| Compound | Space group | Method | Bulk modulus [GPa] |
|---|---|---|---|
| LaAuAl | Imm2 | PET-MAD-S 1.6 (machine-learned potential) | 63 |